Computed values

r2SCAN+rVV10 predicts that AgLaBaSe$_{3}$ (Cmcm) has a number of electrons in occupied 4d states per Ag atom of 9.8, a mean energy of the filled silver 4d states measured from the valence band edge of -3.70 eV, a number of electrons in occupied 5p states per Ba atom of 6.0, a mean energy of the filled barium 5p states measured from the valence band edge of -12.67 eV, a number of electrons in occupied 5d states per La atom of 1.9 and a number of electrons in occupied 4f states per La atom of 0.2. r2SCAN gives Rh3GaB (P63/mmc) a number of electrons in occupied 4d states per Rh atom of 8.3, a normalized first moment of the occupied Rh 4d projected density of states about E$_{F}$ of -2.91 eV, a number of electrons in occupied 4s states per Ga atom of 1.2, a normalized first moment of the occupied Ga 4s projected density of states about E$_{F}$ of -7.27 eV, a number of electrons in occupied 4p states per Ga atom of 2.0 and a normalized first moment of the occupied Ga 4p projected density of states about E$_{F}$ of -3.77 eV. r2SCAN+U+rVV10 gives MnSrKCl$_{6}$ (C2/c) a number of electrons in occupied 3p states per K atom of 6.0, a mean energy of the filled potassium 3p states measured from the valence band edge of -11.68 eV, a number of electrons in occupied 3d states per Mn atom of 5.0, a mean energy of the filled manganese 3d states measured from the valence band edge of -3.78 eV, a number of electrons in occupied 3p states per Cl atom of 5.6 and a mean energy of the filled chlorine 3p states measured from the valence band edge of -1.86 eV. r2SCAN gives CaScTaIr$_{2}$ (I$\bar{4}$m2) a number of electrons in occupied 3d states per Sc atom of 1.9, a normalized first moment of the occupied Sc 3d projected density of states about E$_{F}$ of -2.42 eV, a number of electrons in occupied 5d states per Ta atom of 4.0, a normalized first moment of the occupied Ta 5d projected density of states about E$_{F}$ of -2.55 eV, a number of electrons in occupied 5d states per Ir atom of 8.1 and a normalized first moment of the occupied Ir 5d projected density of states about E$_{F}$ of -3.09 eV. r2SCAN gives SnAu$_{5}$Sb$_{2}$ (P2$_{1}$/m) a number of electrons in occupied 5d states per Au atom of 9.7, a normalized first moment of the occupied Au 5d projected density of states about E$_{F}$ of -4.75 eV, a number of electrons in occupied 5s states per Sn atom of 1.7, a normalized first moment of the occupied Sn 5s projected density of states about E$_{F}$ of -7.30 eV, a number of electrons in occupied 5p states per Sn atom of 2.7 and a normalized first moment of the occupied Sn 5p projected density of states about E$_{F}$ of -3.60 eV. r2SCAN predicts that Ga$_{3}$ZnPt$_{2}$ (Pmc2$_{1}$) has a number of electrons in occupied 4p states per Ga atom of 2.3 and a normalized first moment of the occupied Ga 4p projected density of states about E$_{F}$ of -4.67 eV. r2SCAN predicts that IrAgBaF$_{6}$ (P312) has a number of electrons in occupied 4d states per Ag atom of 10, a mean energy of the filled silver 4d states measured from the valence band edge of -1.67 eV, a number of electrons in occupied 5p states per Ba atom of 5.9, a mean energy of the filled barium 5p states measured from the valence band edge of -12.08 eV, a number of electrons in occupied 5d states per Ir atom of 6.9 and a mean energy of the filled iridium 5d states measured from the valence band edge of -1.74 eV. r2SCAN gives La5AlSn2 (I4/mcm) a number of electrons in occupied 5d states per La atom of 2.2, a normalized first moment of the occupied La 5d projected density of states about E$_{F}$ of -1.39 eV, a number of electrons in occupied 4f states per La atom of 0.1, a normalized first moment of the occupied La 4f projected density of states about E$_{F}$ of -0.98 eV, a number of electrons in occupied 3p states per Al atom of 2.3 and a normalized first moment of the occupied Al 3p projected density of states about E$_{F}$ of -1.01 eV. r2SCAN gives Os$_{2}$Bi$_{5}$O$_{12}$ (C2/m) a number of electrons in occupied 2p states per O atom of 4.9 and a mean energy of the filled oxygen 2p states measured from the valence band edge of -4.58 eV. r2SCAN+rVV10 predicts that CuAsBr (R$\bar{3}$m) has a number of electrons in occupied 3d states per Cu atom of 9.8, a normalized first moment of the occupied Cu 3d projected density of states about E$_{F}$ of -2.09 eV, a number of electrons in occupied 4s states per As atom of 1.7, a normalized first moment of the occupied As 4s projected density of states about E$_{F}$ of -11.87 eV, a number of electrons in occupied 4p states per As atom of 3.3 and a number of electrons in occupied 4p states per Br atom of 5.5. r2SCAN gives Ga$_{5}$YLa$_{4}$ (P4/mmm) a number of electrons in occupied 5d states per La atom of 2.2, a normalized first moment of the occupied La 5d projected density of states about E$_{F}$ of -1.91 eV, a number of electrons in occupied 4f states per La atom of 0.2, a normalized first moment of the occupied La 4f projected density of states about E$_{F}$ of -1.02 eV, a number of electrons in occupied 4d states per Y atom of 2.0 and a normalized first moment of the occupied Y 4d projected density of states about E$_{F}$ of -2.17 eV. r2SCAN gives BiCuRh$_{2}$ (Fm$\bar{3}$m) a number of electrons in occupied 6p states per Bi atom of 3.1 and a normalized first moment of the occupied Bi 6p projected density of states about E$_{F}$ of -5.01 eV. r2SCAN gives V$_{4}$MgS$_{8}$ (F$\bar{4}$3m) a number of electrons in occupied 3d states per V atom of 3.7, a mean energy of the filled vanadium 3d states measured from the valence band edge of -2.13 eV, a number of electrons in occupied 3p states per S atom of 4.7 and a mean energy of the filled sulfur 3p states measured from the valence band edge of -2.92 eV. r2SCAN predicts that zincblende chromium(III) nitride has a number of electrons in occupied 3d states per Cr atom of 4.5, a normalized first moment of the occupied Cr 3d projected density of states about E$_{F}$ of -3.21 eV, a number of electrons in occupied 2p states per N atom of 4.1 and a normalized first moment of the occupied N 2p projected density of states about E$_{F}$ of -5.46 eV. r2SCAN gives Ir$_{3}$Hf$_{2}$Y (P4/mmm) a number of electrons in occupied 4d states per Y atom of 2.1, a normalized first moment of the occupied Y 4d projected density of states about E$_{F}$ of -2.60 eV, a number of electrons in occupied 5d states per Hf atom of 2.9, a normalized first moment of the occupied Hf 5d projected density of states about E$_{F}$ of -3.80 eV, a number of electrons in occupied 5d states per Ir atom of 8.0 and a normalized first moment of the occupied Ir 5d projected density of states about E$_{F}$ of -3.35 eV. r2SCAN gives YAu5Al2 (Immm) a number of electrons in occupied 4d states per Y atom of 2.0, a normalized first moment of the occupied Y 4d projected density of states about E$_{F}$ of -2.73 eV, a number of electrons in occupied 5d states per Au atom of 9.7, a normalized first moment of the occupied Au 5d projected density of states about E$_{F}$ of -5.03 eV, a number of electrons in occupied 3p states per Al atom of 2.5 and a normalized first moment of the occupied Al 3p projected density of states about E$_{F}$ of -3.82 eV. r2SCAN+rVV10 gives HfPu$_{3}$Tl$_{3}$Te$_{8}$ (R$\bar{3}$m) a number of electrons in occupied 6s states per Tl atom of 1.9, a mean energy of the filled thallium 6s states measured from the valence band edge of -4.76 eV, a number of electrons in occupied 6p states per Tl atom of 1.0, a number of electrons in occupied 6d states per Pu atom of 2.1, a number of electrons in occupied 5f states per Pu atom of 5.4 and a mean energy of the filled plutonium 5f states measured from the valence band edge of -0.69 eV. r2SCAN+rVV10 gives CuIBr5 (P-1) a number of electrons in occupied 3d states per Cu atom of 9.5, a mean energy of the filled copper 3d states measured from the valence band edge of -2.42 eV, a number of electrons in occupied 5p states per I atom of 4.2, a mean energy of the filled iodine 5p states measured from the valence band edge of -4.10 eV, a number of electrons in occupied 4p states per Br atom of 5.3 and a mean energy of the filled bromine 4p states measured from the valence band edge of -2.18 eV. r2SCAN gives pyrochlore cadmium pyrotantalate a number of electrons in occupied 4d states per Cd atom of 10, a mean energy of the filled cadmium 4d states measured from the valence band edge of -6.04 eV, a number of electrons in occupied 5d states per Ta atom of 2.3, a mean energy of the filled tantalum 5d states measured from the valence band edge of -3.82 eV, a number of electrons in occupied 2p states per O atom of 5.0 and a mean energy of the filled oxygen 2p states measured from the valence band edge of -2.13 eV. r2SCAN predicts that Al$_{2}$Ir (Cmcm) has a number of electrons in occupied 5d states per Ir atom of 8.2, a normalized first moment of the occupied Ir 5d projected density of states about E$_{F}$ of -3.38 eV, a number of electrons in occupied 3p states per Al atom of 2.1 and a normalized first moment of the occupied Al 3p projected density of states about E$_{F}$ of -4.19 eV. r2SCAN predicts that Ti$_{3}$La$_{2}$O$_{9}$ (I23) has a number of electrons in occupied 2p states per O atom of 4.8 and a mean energy of the filled oxygen 2p states measured from the valence band edge of -2.00 eV. r2SCAN gives GaAgLa$_{3}$ (Cmcm) a number of electrons in occupied 5d states per La atom of 2.2, a normalized first moment of the occupied La 5d projected density of states about E$_{F}$ of -1.42 eV, a number of electrons in occupied 4f states per La atom of 0.1, a normalized first moment of the occupied La 4f projected density of states about E$_{F}$ of -1.00 eV, a number of electrons in occupied 4d states per Ag atom of 9.7 and a normalized first moment of the occupied Ag 4d projected density of states about E$_{F}$ of -5.03 eV. r2SCAN+U predicts that CaFe$_{2}$O$_{10}$P$_{2}$ (Fddd) has a number of electrons in occupied 3d states per Fe atom of 5.6, a normalized first moment of the occupied Fe 3d projected density of states about E$_{F}$ of -6.22 eV, a number of electrons in occupied 3p states per P atom of 1.0, a normalized first moment of the occupied P 3p projected density of states about E$_{F}$ of -5.73 eV, a number of electrons in occupied 2p states per O atom of 5.0 and a normalized first moment of the occupied O 2p projected density of states about E$_{F}$ of -3.34 eV. r2SCAN predicts that Ga$_{2}$CrTi$_{6}$ (P$\bar{6}$2m) has a number of electrons in occupied 4p states per Ga atom of 2.7 and a normalized first moment of the occupied Ga 4p projected density of states about E$_{F}$ of -2.29 eV. r2SCAN+rVV10 gives CsCl-type barium monoselenide a number of electrons in occupied 5p states per Ba atom of 6.0, a mean energy of the filled barium 5p states measured from the valence band edge of -12.93 eV, a number of electrons in occupied 4p states per Se atom of 5.4 and a mean energy of the filled selenium 4p states measured from the valence band edge of -1.45 eV. r2SCAN gives Zn$_{4}$PdRh$_{3}$ (P4/mmm) a number of electrons in occupied 4d states per Rh atom of 8.7, a normalized first moment of the occupied Rh 4d projected density of states about E$_{F}$ of -1.96 eV, a number of electrons in occupied 4d states per Pd atom of 9.6, a normalized first moment of the occupied Pd 4d projected density of states about E$_{F}$ of -3.04 eV, a number of electrons in occupied 3d states per Zn atom of 10 and a normalized first moment of the occupied Zn 3d projected density of states about E$_{F}$ of -6.84 eV. r2SCAN gives Ru$_{3}$V$_{2}$Zr (P4/mmm) a number of electrons in occupied 4d states per Zr atom of 3.0, a normalized first moment of the occupied Zr 4d projected density of states about E$_{F}$ of -2.02 eV, a number of electrons in occupied 3d states per V atom of 3.8, a normalized first moment of the occupied V 3d projected density of states about E$_{F}$ of -2.89 eV, a number of electrons in occupied 4d states per Ru atom of 7.3 and a normalized first moment of the occupied Ru 4d projected density of states about E$_{F}$ of -3.10 eV. r2SCAN gives IrHgIn3 (Pm-3m) a number of electrons in occupied 5d states per Ir atom of 8.1, a normalized first moment of the occupied Ir 5d projected density of states about E$_{F}$ of -2.95 eV, a number of electrons in occupied 5d states per Hg atom of 10, a normalized first moment of the occupied Hg 5d projected density of states about E$_{F}$ of -7.20 eV, a number of electrons in occupied 5s states per In atom of 1.4 and a normalized first moment of the occupied In 5s projected density of states about E$_{F}$ of -5.29 eV. r2SCAN gives TiZrCS (P$\bar{6}$m2) a number of electrons in occupied 3p states per S atom of 4.6 and a normalized first moment of the occupied S 3p projected density of states about E$_{F}$ of -5.10 eV. r2SCAN predicts that GaRu$_{3}$Ti$_{4}$ (P4/mmm) has a number of electrons in occupied 3d states per Ti atom of 2.8, a normalized first moment of the occupied Ti 3d projected density of states about E$_{F}$ of -2.74 eV, a number of electrons in occupied 4d states per Ru atom of 7.4, a normalized first moment of the occupied Ru 4d projected density of states about E$_{F}$ of -3.33 eV, a number of electrons in occupied 4s states per Ga atom of 1.2 and a normalized first moment of the occupied Ga 4s projected density of states about E$_{F}$ of -7.57 eV. r2SCAN predicts that Y(BH4)3 (Fm-3c) has a number of electrons in occupied 4d states per Y atom of 1.5, a mean energy of the filled yttrium 4d states measured from the valence band edge of -2.18 eV, a number of electrons in occupied 2p states per B atom of 2.7, a mean energy of the filled boron 2p states measured from the valence band edge of -1.28 eV, a number of electrons in occupied 1s states per H atom of 0.9 and a mean energy of the filled hydrogen 1s states measured from the valence band edge of -2.39 eV. r2SCAN+rVV10 gives Na$_{6}$I$_{5}$Cl (C2/m) a number of electrons in occupied 5p states per I atom of 5.7, a mean energy of the filled iodine 5p states measured from the valence band edge of -1.04 eV, a number of electrons in occupied 3p states per Cl atom of 5.8 and a mean energy of the filled chlorine 3p states measured from the valence band edge of -2.22 eV.